Calculated properties

Compound & Space group & System & Theory & WF [eV] \\
\hline
SmNbSi(001) surface & P4/nmm, No. 129 & - & DFT-r2SCAN & 2.33 \\
Zr3Ta2Ga3 & P63/mcm & (11-22) surface & r2SCAN+rVV10 & 4.01 \\
KCu₄S₄(10-13) surface & P-3m1, No. 164 & - & DFT-r2SCAN & 4.54 \\
La2IrCu3 & Fmmm & (101) surface & DFT-r2SCAN & 2.72 \\
HfNiSi₂(101) surface & P4/nmm, No. 129 & nonmagnetic calculation & DFT-r2SCAN & 4.87 \\
Ni3Pt4Zn & I4/mmm & (114) surface & DFT-r2SCAN & 4.96 \\
Zr₅Sb₃Se(0001) surface & P6₃/mcm, No. 193 & - & DFT-r2SCAN & 3.43 \\
HfZr₄N(110) surface & C2/c, No. 15 & - & DFT-r2SCAN & 3.40 \\
Mn4Al11 & P-1 & (103) surface & DFT-r2SCAN & 4.16 \\
Ti₆InBi(211) surface & Pm-3, No. 200 & - & DFT-r2SCAN & 3.68 \\
Zr₆ON(2-1-13) surface & R-3, No. 148 & - & DFT-r2SCAN & 3.72 \\
Sc₂Au₂Sn(210) surface & P4/mbm, No. 127 & - & r2SCAN+rVV10 & 4.40 \\
YNiCu(010) surface & Cmcm, No. 63 & nonmagnetic calculation & DFT-r2SCAN & 2.52 \\
YAg₂Zn₃(10-13) surface & P6/mmm, No. 191 & - & DFT-r2SCAN & 4.03 \\
La₃ZrO(111) surface & Pm-3m, No. 221 & - & DFT-PBEsol & 3.35 \\
ZrNiIr(121) surface & Imma, No. 74 & nonmagnetic calculation & DFT-r2SCAN & 4.32 \\
NdPt₃(221) surface & Pm-3m, No. 221 & - & DFT (LDA) & 4.45 \\
SmPt₂Cu₃(21-31) surface & P6/mmm, No. 191 & - & DFT-r2SCAN & 4.18 \\
HfMoGe(112) surface & Pnma, No. 62 & - & DFT-r2SCAN & 4.25 \\
Ca3Bi2O & Pbam & (110) surface & DFT-r2SCAN & 2.64 \\
V2RuOs & Fm-3m & (221) surface & DFT-r2SCAN & 4.17 \\
Pd₄B(021) surface & C2/c, No. 15 & - & DFT-r2SCAN & 4.73 \\
B2 ScAu(110) surface & - & - & DFT-r2SCAN & 3.69 \\
Zr5N2 & C2/c & (010) surface & r2SCAN+rVV10 & 3.49 \\
BaAg₄Ga₂(130) surface & Cmmm, No. 65 & - & DFT-r2SCAN & 3.49 \\
Zr2Be2In & P4/mbm & (301) surface & DFT-r2SCAN & 3.83 \\
Na₂Sr₆Ni(110) surface & Fm-3m, No. 225 & nonmagnetic calculation & DFT-r2SCAN & 2.54 \\
Pd₁₃B₂(110) surface & P-1, No. 2 & - & RPBE & 4.37 \\
BaCu₂Ga(11-26) surface & R-3m, No. 166 & - & DFT-r2SCAN & 2.85 \\
CuSbSe(110) surface & Pmn2₁, No. 31 & - & DFT-r2SCAN & 4.71 \\
NbGaGe(010) surface & Fdd2, No. 43 & - & DFT-r2SCAN & 3.81 \\
CeNiGe(10-13) surface & P6₃/mmc, No. 194 & - & DFT-r2SCAN & 2.81 \\